Computed values

Formula, Space group, System, experiment, Theory, Remark, Formation energy [eV per atom]
Ga3Al5Sb7As, "R3m, rhombohedral", -, -, GGA-PBEsol, -, -0.14
Cu3As, Pm-3n, -, "Cu3As (phase not stated): formation enthalpy = -11.715 kJ/mol, or -0.030354 eV/atom (298.15 K)", SevenNet-0 (machine-learned potential), -, 0.09
MgSn4N5, "Immm, orthorhombic", -, -, r2SCAN+SOC, doubtful: it includes the strain energy of another functional's geometry, 0.26
Ba4N2BrI, "R-3m, rhombohedral", -, -, TPSS, doubtful: it includes the strain energy of another functional's geometry, -1.23
Ti3WCu3, "R3m, rhombohedral", -, -, SevenNet-0 (machine-learned potential), doubtful: it relaxed to a cell whose proportions differ from the given one's by over 8%, -0.02
MgVF6, "C2/m, monoclinic", C2/m order with 56% unlike pairs, -, r²SCAN, -, -3.33
NaS2TaO7, "Cmcm, orthorhombic", -, -, r²SCAN, doubtful: it includes the strain energy of another functional's geometry, -1.98
MgZn2Se3, P-3m1, -, -, vdW-DF-cx, -, -0.76
Cs3NaS4, "Immm, orthorhombic", -, -, MS2, doubtful: it includes the strain energy of another functional's geometry, -1.03
Cs3K2AgSb2, "R-3m, rhombohedral", -, -, GGA-PBEsol, -, -0.42
NbCo3Al2, "P4/mmm, tetragonal", -, -, RPA@r2SCAN, -, -0.36
Sr2Al3GaSe8, "Pm, monoclinic", -, -, MACE-MPA-0 (machine-learned potential), -, -1.23
InBSbAs, Pmm2, -, -, r²SCAN, -, 0.23
AgSnAs, "R-3m, rhombohedral", -, -, r2SCAN+rVV10, -, 0.06
CsPbGeO3F, "P-6m2, hexagonal", -, -, LAK, doubtful: it includes the strain energy of another functional's geometry, -1.82
Pt5PdZn4, "P4/mmm, tetragonal", -, -, r²SCAN, -, -0.51
LiMgAsO4, "I-4, tetragonal", -, -, HSE, -, -2.06
Y2Ru3Cu, "R-3m, rhombohedral", -, -, BEEF-vdW, -, -0.29
Ca3CuN2O, "P4/mmm, tetragonal", -, -, GGA-PBEsol, -, -1.33
W3MoSe4Te4, Cm, -, -, r²SCAN, doubtful: it includes the strain energy of another functional's geometry, -0.37
Ru3Zn2Sn, "P-3m1, trigonal", -, -, PET-OMat-S (machine-learned potential), -, 0.05
V5In, Cmmm, -, -, HSE, -, -0.02
TaPt3, "Pmmn, orthorhombic", -, -, PET-OMat-S (machine-learned potential), -, -0.73
RuZrWN2, "R3m, rhombohedral", -, -, HSE, doubtful: it includes the strain energy of another functional's geometry, -0.53
In5AlP6, "Pm, monoclinic", -, -, PET-MAD-S 1.6 (machine-learned potential), -, -0.42
HfWO4, "P-421m, tetragonal", -, -, r²SCAN, -, -2.81
Ag2PdAu9, "C2/m, monoclinic", -, -, optB86b-vdW, doubtful: it includes the strain energy of another functional's geometry, -0.05
SrAuBiSe3, "P21/m, monoclinic", -, -, GGA-PBEsol, -, -0.80
Sc2Pd3ZnSi4, "P-4m2, tetragonal", -, -, r²SCAN, -, -0.72
CdSn2Se3, "I4/mmm, tetragonal", -, -, HSE, doubtful: it includes the strain energy of another functional's geometry, -0.45
Pt2TeSe6, "P-31m, trigonal", -, -, GGA-PBEsol, -, -0.24
AgCdF3, "Pm-3m, cubic", -, -, GGA-PBEsol, -, -1.43